GeS2 glass, reaction Ge-S + HBr → Ge-Br + H-S of one molecule with one Ge-S bond, one bond chosen as representative, 2.22 Å long, coordination 4 S at the attacked Ge and 2 Ge at the leaving S, angle at that S 106° by r2SCAN+rVV10 (remark: a learned potential made the glass) → zero-point vibrational energy correction for the pre-reactive complex with respect to the separated molecule and glass 0.04 eV, ZPE correction to ΔE_rxn (relative to the separated gas molecule and glass) 0.07 eV
MgSiO3 glass, reaction Mg-O + H2 → Mg-H + H-O of one molecule with one Mg-O bond, one typical site with d(Mg–O) = 1.99 Å, CN(attacked Mg) = 5 O, CN(leaving O) = 1 Si + 2 Mg, angles at O = 121° and 145° to this bond by r2SCAN+rVV10 (remark: a learned potential made the glass) → zero-point vibrational energy correction for the pre-reactive complex with respect to the separated molecule and glass 0.15 eV
amorphous In2O3, reaction In-O + H2 → In-H + H-O of one molecule with one In-O bond, at one 2.24 Å bond picked as typical, with the attacked In bonded to 6 O, and the leaving O to 4 In at angles of 97°, 99° and 111° to the bond by r2SCAN+rVV10 (remark: a learned potential made the glass) → zero-point vibrational energy correction for the pre-reactive complex with respect to the separated molecule and glass 0.21 eV
a-SiC:H with 42 at.% H (modeled as Si40C44H60), reaction Si-C + HBr → Si-Br + H-C of one molecule with one Si-C bond, at a representative 1.92 Å Si–C bond, with the attacked Si coordinated by 4 C, and the leaving C by 2 H and 2 Si at 103°, 109° and 120° to that bond by r2SCAN+rVV10 (remark: the glass is a bond-switching model) → zero-point vibrational energy correction for the pre-reactive complex with respect to the separated molecule and glass 0.09 eV, ZPE correction to ΔE_rxn (relative to the separated gas molecule and glass) 0.20 eV
Al3O3N glass, reaction Al-N + NH3 → Al-NH2 + H-N of one molecule with one Al-N bond, at one 1.88 Å bond picked for a low transition state and for a low product, with the attacked Al bonded to 4 O and 1 N, and the leaving N to 4 Al at angles of 89°, 109° and 110° to the bond by r2SCAN+rVV10 (remark: a learned potential made the glass; other bonds change too) → zero-point vibrational energy correction for the pre-reactive complex with respect to the separated molecule and glass 0.15 eV
amorphous Zn2SiO4, reaction Zn-O + HF → Zn-F + H-O of one molecule with one Zn-O bond, at one 1.95 Å bond picked as typical, with the attacked Zn bonded to 4 O, and the leaving O to 1 Si and 2 Zn at angles of 109° and 135° to the bond by r2SCAN+rVV10 (remark: a learned potential made the glass) → zero-point vibrational energy correction for the pre-reactive complex with respect to the separated molecule and glass 0.06 eV
Si32P4O74 model of phosphosilicate glass with one phosphorus atom per eight silicon atoms, reaction P-O + H2S → P-SH + H-O of one molecule with one P-O bond, at one 1.58 Å bond of the attacked PO4 unit, selected for low transition-state energy, the leaving O bridging 1 P and 1 Si at an angle of 143° by r2SCAN+rVV10 (remark: the glass is a bond-switching model) → zero-point vibrational energy correction for the pre-reactive complex with respect to the separated molecule and glass 0.06 eV, ZPE correction to ΔE_rxn (relative to the separated gas molecule and glass) 0.14 eV
amorphous Ta3N5, reaction Ta-N + HBr → Ta-Br + H-N of one molecule with one Ta-N bond, at one 2.12 Å bond picked as typical, with the attacked Ta bonded to 6 N, and the leaving N to 4 Ta at angles of 88°, 99° and 171° to the bond by r2SCAN+rVV10 (remark: a learned potential made the glass; other bonds change too) → zero-point vibrational energy correction for the pre-reactive complex with respect to the separated molecule and glass 0.10 eV, ZPE correction to ΔE_rxn (relative to the separated gas molecule and glass) 0.18 eV
Si52N56H16 model of Si-rich a-SiN:H with 13% hydrogen content, reaction Si-H + NH3 → Si-NH2 + H2 of one molecule with one Si-H bond, at one 1.48 Å bond picked as typical, with the attacked Si bonded to H at 1.48, N at 1.75, N at 1.76 and Si at 2.25 Å, and the leaving H to 1 Si by r2SCAN+rVV10 (remark: the glass is a bond-switching model) → zero-point vibrational energy correction for the pre-reactive complex with respect to the separated molecule and glass 0.10 eV, ΔE_ZPE at the TS (vs. free gas + empty glass) -0.03 eV, change in zero-point energy on reaction, from the free gas and the empty glass to the reacted glass and the free by-product -0.17 eV
borophosphosilicate glass with three B and two P to 14 Si (modelled as Si28B6P4O75), reaction P-O + H2S → P-SH + H-O of one molecule with one P-O bond, at one 1.57 Å bond picked for a low transition state and for a low product, with the attacked P bonded to 4 O, and the leaving O to 1 P and 1 Si at an angle of 151° to the bond by r2SCAN+rVV10 (remark: the glass is a bond-switching model) → zero-point vibrational energy correction for the pre-reactive complex with respect to the separated molecule and glass 0.07 eV, ZPE correction to ΔE_rxn (relative to the separated gas molecule and glass) 0.15 eV
B-doped silica glass with B/Si = 4/15 (simulated as Si30B8O72), reaction B-O + H2 → B-H + H-O of one molecule with one B-O bond, single representative site, bond length 1.36 Å, bond angle 149° at the leaving O, nearest neighbors 3 O for the attacked B and 1 B and 1 Si for the leaving O by r2SCAN+rVV10 (remark: the glass is a bond-switching model) → zero-point vibrational energy correction for the pre-reactive complex with respect to the separated molecule and glass 0.04 eV, ΔE_ZPE at the TS (vs. free gas + empty glass) 0.13 eV, ZPE correction to ΔE_rxn (relative to the separated gas molecule and glass) 0.26 eV
amorphous Hf2Si2O5N2, reaction Si-N + H2 → Si-H + H-N of one molecule with one Si-N bond, at one 1.78 Å bond picked for a low product, with the attacked Si bonded to 3 O and 1 N, and the leaving N to 3 Si at angles of 116° and 120° to the bond by r2SCAN+rVV10 (remark: a learned potential made the glass) → zero-point vibrational energy correction for the pre-reactive complex with respect to the separated molecule and glass 0.14 eV, ΔE_ZPE at the TS (vs. free gas + empty glass) 0.12 eV, ZPE correction to ΔE_rxn (relative to the separated gas molecule and glass) 0.28 eV
amorphous SiOCN containing 11 atomic percent hydrogen (modeled as Si40O40N18C10H14), reaction Si-O + HCl → Si-Cl + H-O of one molecule with one Si-O bond, single representative site, bond length 1.66 Å, bond angle 120° at the leaving O, nearest neighbors 2 O, 1 N and 1 C for the attacked Si and 2 Si for the leaving O by r2SCAN+rVV10 (remark: the glass is a bond-switching model) → zero-point vibrational energy correction for the pre-reactive complex with respect to the separated molecule and glass 0.07 eV, ZPE correction to ΔE_rxn (relative to the separated gas molecule and glass) 0.14 eV
amorphous LaAlO3, reaction La-O + CH3OH → La-OCH3 + H-O of one molecule with one La-O bond, at one 2.64 Å bond picked as typical, with the attacked La bonded to 7 O, and the leaving O to 2 Al and 1 La at angles of 92° and 113° to the bond by r2SCAN+rVV10 (remark: a learned potential made the glass; other bonds change too) → zero-point vibrational energy correction for the pre-reactive complex with respect to the separated molecule and glass 0.15 eV